Computed values

We ran WC on the face-centered cubic gold(111) surface (slab thickness = 21.2 Å) and found that its mean density of states in a window of roughly ±0.2 eV centred on E_F is 0.300 states/eV per atom.
We ran PBEsol on AlB2-type titanium diboride (space group P6/mmm, no. 191) and found that its ρ_0λ along c is 26.43 10⁻¹⁶ Ω m².
We ran PET-OMAD-S (machine-learned potential) on the TiBi2AlO6(11-20) surface (space group R-3, no. 148) (slab thickness = 11.1 Å) and found that its surface energy is 0.40 J/m^2.
When an oxygen substitutional on nitrogen (O_N) (next to 2 In, 2 Sc and 2 Y) in YSc2InN4 (space group Pmmm, no. 47) (on 1 of 16 sublattice sites) is calculated with PBE (remark: doubtful: it includes the strain energy of another functional's geometry), the ΔE_sub is -2.70 eV.